An Al substitutional on B (3-fold site) in α-LaB3O6 (1-in-12 replacement) was studied in PBEsol (remark: doubtful: the cell isn't fully relaxed), where its theoretical largest E_g near the Fermi energy equals 4.711 eV and its theoretical energy gap between occupied and unoccupied states equals 4.711 eV.

A N substitutional on O (5-fold site) in CrLiRbO4 (space group P6_3) (1-in-24 replacement) was studied in HSE06, where its theoretical largest E_g near the Fermi energy equals 1.879 eV, its theoretical energy gap between occupied and unoccupied states equals 1.232 eV, its total magnetic moment per cell equals 1 μB and its largest single-site spin moment (m_max) equals 0.579 μB.